| compound | symmetry | system | functional | remark | result |
|---|---|---|---|---|---|
| ZrSnSe<sub>4</sub> | - | two-dimensional (2D) nanosheet, +1.5% biaxial strain in its plane | DFT (PBE) | - | mean distance to the nearest neighbour 2.729 Å; height between the outermost atoms 3.154 Å; shortest distance from Se to its first shell of neighbours 2.715 Å; longest distance from Se to its first shell of neighbours 2.827 Å |
| MgSn<sub>3</sub>O<sub>4</sub> | Cm | +2.4% uniaxial strain along [001], other dimensions held | PBE+D3(BJ) | - | mean distance to the nearest neighbour 2.103 Å; shortest distance from O to its first shell of neighbours 1.973 Å; longest distance from O to its first shell of neighbours 2.748 Å |
| hexagonal CdS | - | -2.4% biaxial strain in the (0001) plane, other dimensions held | DFT (PBE) | - | mean distance to the nearest neighbour 2.526 Å; shortest distance from Cd to its first shell of neighbours 2.526 Å; longest distance from Cd to its first shell of neighbours 2.534 Å |
| Sr4Te3Se | Pm-3m | on the lattice of Ca4Te3Se | DFT (PBEsol) | - | mean distance to the nearest neighbour 3.103 Å; mean distance from the Sr site to its 6 nearest neighbours 3.103 Å |
| Na<sub>4</sub>SnO<sub>4</sub> | P-1 | +2% uniaxial strain along [001], other dimensions held | DFT (PBE) | - | mean distance to the nearest neighbour 2.161 Å; shortest distance from O to its first shell of neighbours 1.975 Å; longest distance from O to its first shell of neighbours 2.012 Å |
| MgCd<sub>3</sub>Zn<sub>3</sub>Se<sub>7</sub> | R3m | +4.5% biaxial strain in the (0001) plane, other dimensions held | DFT (PBEsol) | - | mean distance to the nearest neighbour 2.564 Å; shortest distance from Cd to its first shell of neighbours 2.669 Å; longest distance from Cd to its first shell of neighbours 2.682 Å |
| monoclinic NaOH | - | +2.25% biaxial strain in the (010) plane, other dimensions held | DFT (PBEsol) | - | mean distance to the nearest neighbour 1.421 Å; shortest distance from H to its first shell of neighbours 0.978 Å; longest distance from H to its first shell of neighbours 0.978 Å |
| NaPt2 | Fd-3m | on the lattice of CaPt2 | DFT (PBE) | - | mean distance to the nearest neighbour 2.883 Å; mean distance from the Na site to its 16 nearest neighbours 3.232 Å |
| clinoenstatite (MgSiO3) | P21/c | +1.12% shear strain between [010] and [001] | DFT (PBE) | - | mean distance to the nearest neighbour 1.709 Å; shortest distance from Mg to its first shell of neighbours 2.002 Å; longest distance from Mg to its first shell of neighbours 2.532 Å |
| BaAg<sub>2</sub>O<sub>2</sub> | I4<sub>1</sub>/amd | +1% biaxial strain in the (110) plane, other dimensions held | DFT (PBEsol) | - | mean distance to the nearest neighbour 2.175 Å; shortest distance from Ag to its first shell of neighbours 2.063 Å; longest distance from Ag to its first shell of neighbours 2.063 Å |
| Sn<sub>3</sub>PbGe<sub>4</sub>Si<sub>4</sub> | Cm | +1% uniaxial strain along [010], other dimensions held | r2SCAN meta-GGA | - | mean distance to the nearest neighbour 2.479 Å; shortest distance from Ge to its first shell of neighbours 2.389 Å; longest distance from Ge to its first shell of neighbours 2.666 Å |
| trigonal Re$_{2}$Se$_{3}$Te | #156 | in the W$_{2}$Se$_{3}$Te lattice | PBE+D3(BJ) | - | mean distance to the nearest neighbour 2.552 Å; mean distance from the Re site to its 6 nearest neighbours 2.576 Å |
| VMo2N3 | P-6m2 | +2.4% biaxial strain in the (11-20) plane, other dimensions held | DFT (PBEsol) | - | mean distance to the nearest neighbour 2.144 Å; shortest distance from Mo to its first shell of neighbours 2.177 Å; longest distance from Mo to its first shell of neighbours 2.206 Å |
| MnMoO<sub>4</sub> | Cmmm | +1% biaxial strain in the (010) plane, other dimensions held | DFT-LDA | - | mean distance to the nearest neighbour 1.896 Å; shortest distance from Mo to its first shell of neighbours 1.942 Å; longest distance from Mo to its first shell of neighbours 1.984 Å |
| ordered Zn<sub>0.5</sub>Hg<sub>0.5</sub>S<sub>0.5</sub>Se<sub>0.5</sub> | R3m | on the lattice of CdHgSSe | DFT (PBEsol) | - | mean distance to the nearest neighbour 2.493 Å; mean distance from the Zn site to its 4 nearest neighbours 2.531 Å |
| Li<sub>6</sub>Hf<sub>2</sub>O<sub>7</sub> | C2/c | +2.4% uniaxial strain along [100], other dimensions held | DFT (PBE) | - | mean distance to the nearest neighbour 2.017 Å; shortest distance from Hf to its first shell of neighbours 2.037 Å; longest distance from Hf to its first shell of neighbours 2.154 Å |
| Ta5NbC6 | C2/m | +1.6% uniaxial strain along [100], other dimensions held | r2SCAN meta-GGA | - | mean distance to the nearest neighbour 2.230 Å; shortest distance from C to its first shell of neighbours 2.222 Å; longest distance from C to its first shell of neighbours 2.272 Å |
| Hf2Ti2CN3 | Pmm2 | +3.6% shear strain between [010] and [001] | DFT (PBE) | - | mean distance to the nearest neighbour 2.185 Å; shortest distance from N to its first shell of neighbours 2.134 Å; longest distance from N to its first shell of neighbours 2.292 Å |
| ordered Hf<sub>0.25</sub>Zr<sub>0.75</sub>C | C2/m | +3% biaxial strain in the (010) plane, other dimensions held | DFT (PBE) | - | mean distance to the nearest neighbour 2.378 Å; shortest distance from Zr to its first shell of neighbours 2.383 Å; longest distance from Zr to its first shell of neighbours 2.432 Å |
| ZrVMn | Imma | on the lattice of ZrNbMn | DFT (PBE) | doubtful | mean distance to the nearest neighbour 2.719 Å; mean distance from the V site to its 12 nearest neighbours 2.870 Å |
| GeSi2O6 | C2 | +1.6% uniaxial strain along [001], other dimensions held | DFT (PBEsol) | - | mean distance to the nearest neighbour 1.650 Å; shortest distance from Si to its first shell of neighbours 1.633 Å; longest distance from Si to its first shell of neighbours 1.643 Å |
| ordered Sc<sub>0.8</sub>Al<sub>0.2</sub>N | R-3m | +3% biaxial strain in the (0001) plane, other dimensions held | DFT (PBE) | - | mean distance to the nearest neighbour 2.254 Å; shortest distance from Sc to its first shell of neighbours 2.280 Å; longest distance from Sc to its first shell of neighbours 2.285 Å |
| AlAg | R-3m | on the lattice of AlCu | DFT (PBEsol) | - | mean distance to the nearest neighbour 2.582 Å; mean distance from the Ag site to its 12 nearest neighbours 2.665 Å |
| TiSn<sub>3</sub>S<sub>7</sub>Se | P3m1 | -2.4% uniaxial strain along [1-100], other dimensions held | PBE+D3(BJ) | - | mean distance to the nearest neighbour 2.523 Å; shortest distance from S to its first shell of neighbours 2.403 Å; longest distance from S to its first shell of neighbours 2.565 Å |
| RuNi<sub>3</sub>CuAl<sub>5</sub> | P4mm | +1.2% shear strain between [100] and [001] | r2SCAN meta-GGA | - | mean distance to the nearest neighbour 2.500 Å; shortest distance from Al to its first shell of neighbours 2.476 Å; longest distance from Al to its first shell of neighbours 3.020 Å |
| PbSnSeTe | R3m | -3.6% biaxial strain in the (0001) plane, other dimensions held | DFT (PBEsol) | - | mean distance to the nearest neighbour 2.970 Å; shortest distance from Pb to its first shell of neighbours 3.002 Å; longest distance from Pb to its first shell of neighbours 3.126 Å |
| SrAl2TiO6 | P4/mmm | on the lattice of SrAl2HfO6 | DFT (PBEsol) | - | mean distance to the nearest neighbour 1.968 Å; mean distance from the Ti site to its 12 nearest neighbours 2.480 Å |
| K<sub>2</sub>AgF<sub>4</sub> | I4/mmm | +1.5% biaxial strain in the (110) plane, other dimensions held | r2SCAN meta-GGA | - | mean distance to the nearest neighbour 2.304 Å; shortest distance from F to its first shell of neighbours 2.145 Å; longest distance from F to its first shell of neighbours 2.250 Å |
| tetragonal ZrOS | - | +3% uniaxial strain along [110], other dimensions held | DFT (PBEsol) | - | mean distance to the nearest neighbour 2.372 Å; shortest distance from S to its first shell of neighbours 2.730 Å; longest distance from S to its first shell of neighbours 3.055 Å |
| ordered Ge<sub>0.125</sub>Si<sub>0.875</sub> | R3m | -4.5% biaxial strain in the (0001) plane, other dimensions held | DFT-LDA | - | mean distance to the nearest neighbour 2.277 Å; shortest distance from Ge to its first shell of neighbours 2.291 Å; longest distance from Ge to its first shell of neighbours 2.332 Å |
| NdMo<sub>6</sub>Te<sub>8</sub> | R-3 | on the lattice of NdMo6Se8 | DFT (PBEsol) | - | mean distance to the nearest neighbour 2.601 Å; mean distance from the Te site to its first shell of neighbours 2.674 Å |
| ZrSiS | P4/nmm | +1.6% biaxial strain in the (110) plane, other dimensions held | DFT (PBEsol) | - | mean distance to the nearest neighbour 2.589 Å; shortest distance from S to its first shell of neighbours 2.641 Å; longest distance from S to its first shell of neighbours 2.883 Å |